rock-salt MgO, substitutional Re impurity at the Mg site, most stable configuration of each charge state; DFT (r2SCAN) (remark: not checked against measurements); transition level above valence band (+1/0) 3.87 eV; pressure coefficient of the transition level's height above the valence band (+1/0) -2 meV/GPa; pressure coefficient of the transition level's depth below the conduction band (+1/0) 63 meV/GPa
exchange reaction CoCl2(g) + SiH(CH3)3(g) → CoHCl(g) + SiCl(CH3)3(g); ωB97M-V//ωB97X-D3(BJ); Eckart tunneling factor at the highest transition state (100 °C) 1; Eckart tunneling factor at the highest transition state (200 °C) 1; Eckart tunneling factor at the highest transition state (300 °C) 1; Eckart tunneling factor at the highest transition state (400 °C) 1
amorphous gallium zinc oxide with an atomic Ga:Zn ratio of 5:1, O atom (bonded to 3 Ga; 2.80 Å from the defect) at an O vacancy holding two H (charge +2; as one H on metal and a hydroxyl; the missing O was bonded to 3 Ga; nearest metals Ga at 1.8 Å, Ga at 2.0 Å, Ga at 2.2 Å, Ga at 3.1 Å and Zn at 3.6 Å); HSE06 on r2SCAN geometries (remark: such values missed their lab check; a learned potential made the glass); quadrupole coupling C_Q of ¹⁷O 5.67 MHz
Nb [Im-3m], Rh at an interstitial site; RPBE on r2SCAN geometries (remark: not checked against measurements); solution energy (against bulk Rh) 2.00 eV
OsAl [Pm-3m], Cu migration by the vacancy mechanism, on Os's site, paired with a vacancy of Os; DFT (r2SCAN); Bader charge of Cu (in the lowest state) -0.68 e; magnetic moment of Cu (in the lowest state) 0 μB; relaxation volume (in the lowest state) -1.9 Å³; shortest Cu-Al distance (in the lowest state) 2.60 Å; shortest Cu-Os distance (in the lowest state) 2.94 Å
SF6 adsorbed on bare Al(111), coverage 0.91 per nm², reacted: split into SF3 (unbound) and 3 × F (on Al), 3 S-F bonds opened; rev-vdW-DF2 (remark: the same calculation in r2SCAN+rVV10 missed its lab check; other products may be lower); reactive adsorption energy from the gas (negative if exothermic) -5.33 eV
a-InGaZnO (In:Ga:Zn = 3:2:1), O atom (bonded to 2 Ga and 1 Zn; 2.62 Å from the defect) at an O vacancy with one H 3.5 Å away (charge -1; as H on metal; the missing O was bonded to 1 Ga and 3 Zn; the metals nearest to the vacant site are Zn at 1.5 Å, Ga at 1.7 Å, Zn at 2.0 Å, In at 3.3 Å and Ga at 3.5 Å); HSE06 on r2SCAN geometries (remark: such values missed their lab check; a learned potential made the glass; metals trap two of the electrons, and in HSE06 such forms are almost never as stable as charge +1); quadrupole coupling C_Q of ¹⁷O 4.96 MHz
W/Mo(2 ML)/Ta(110) (single adatom, pseudomorphic film); transition-state theory on PBEsol with r2SCAN+rVV10's prefactor (remark: not checked against measurements; the added element's arrangement is assumed); rate per path of hopping in the easiest direction (25 °C) 0.014 s⁻¹; rate per path of hopping in the easiest direction (100 °C) 10 s⁻¹; rate per path of hopping in the easiest direction (250 °C) 18000 s⁻¹; rate per path of hopping in the easiest direction (400 °C) 1.2e+06 s⁻¹
beta-Ga2O3 (010) (clean surface), Si atom (bonded to 3 C and Cl) of intact adsorbed SiMe3Cl, θ = 0.73 nm⁻²; PBEsol ΔSCF on r2SCAN+rVV10 geometries (remark: not checked against measurements; the surface is metastable, as it has a lower form; at best metastable, as a reacted form is lower); core-level Si 2p3/2 binding-energy shift (relative to Si bonded to 3 C and Cl in gaseous SiMe3Cl) 0.70 eV
otherwise Cl-terminated Ge(001)-(2×1), reaction NH3(g) → NH2* + H* (dissociative adsorption) at the two atoms of one dimer (bare Ge and bare Ge), A = 2.56 nm² per surface cell; transition-state theory on rev-vdW-DF2//r2SCAN+rVV10 (remark: r2SCAN+rVV10 missed its lab check on barriers); log10 of the rate of crossing the barrier in s⁻¹ (from the gas at 1 Torr, per free site, 500 °C) 1.6; log10 of the rate constant of crossing the barrier in s⁻¹ (from the adsorbed state, 300 °C) -1.7; log10 of the rate constant of crossing the barrier in s⁻¹ (from the adsorbed state, 400 °C) 0.4; log10 of the rate constant of crossing the barrier in s⁻¹ (from the adsorbed state, 500 °C) 2.0
C on Hf's site near the interface of amorphous HfO2 on amorphous InGaZn4O7, 1.2 Å into the amorphous HfO2 from interface 1, at a site bonded to 5 O; TASK (remark: one site in one model; includes a wider rearrangement of the stack; involves a charge at which the stack's own anions bond to each other; the same calculation in HSE06 missed its lab check); effective correlation energy U (charge +1) -1.56 eV
gaseous Mn(MeCp), name: (methylcyclopentadienyl)manganese; binary-encounter-Bethe (BEB) theory on G0W0 levels//ωB97X-D3(BJ) (remark: not checked against measurements); total electron-impact ionization cross section at 50 eV 18.0 Å²; total electron-impact ionization cross section at 70 eV 18.8 Å²; total electron-impact ionization cross section at 100 eV 18.3 Å²; total electron-impact ionization cross section at 200 eV 14.7 Å²; total electron-impact ionization cross section at 500 eV 8.77 Å²; total electron-impact ionization cross section at 1000 eV 5.37 Å²